DFT results

crystal, symmetry, case, theory, calculated energy gap [eV]
LuNaS2, #166, "biaxial ε∥ = -1.5%, (0001) plane", AM05, 2.01
CuAgCdSiS2Te2, C2, -, HSE06, 1.04
Ni2ZrSc, #123, at the lattice parameters of ScZrRu2, r2SCAN, 0.00
CdBe4Te5, #119, -1.6% [001] uniaxial strain, HISS, 2.66